Simulation summary

PBEsol+SOC run on Zr2VCu3 intermetallic (R-3m) finished: electronic DOS in a window of about ±0.4 eV centered on the Fermi energy = 1.139 states/eV per atom, maximum atom-resolved spin moment = 1.133 Bohr magnetons, maximum magnitude of the site-projected orbital moment = 0.022 Bohr magnetons
GGA-PBEsol run on K2MnI5 (potassium manganese iodide) (I4mm), (100) slab, t_film = 4.2 Å finished: E_surf = 0.12 J/m²
r²SCAN run on Cs1 Po1 (11-20) (P63/mmc), t_film = 12.4 Å finished: E_surf = 0.24 J/m²
r²SCAN run on ZrCo2As2 (zirconium cobalt arsenide) (P4/nmm), (100) slab, t_film = 7.9 Å finished: magnetic moment = 0.27 μB/atom